Calculations on Na₂BiTaO₆ [R3] with HSE06 yield a computed least direct gap of 3.16 eV.